Calculated properties

Within r²SCAN, a neutral missing Sr atom (VSr) in Sr₃Si₂B₆O₁₆ in P1̄, #2 (lattice site 1a (0 0 0), μ_Sr at the Sr-rich limit) is found to have a formation energy of 11.22 eV.
Within r²SCAN, a neutral missing Gd atom (VGd) in bixbyite Gd₂O₃ (Wyckoff 24d, x = 0.28, y = 0, z = 0.25, gadolinium-rich growth) is found to have a formation energy of 13.23 eV.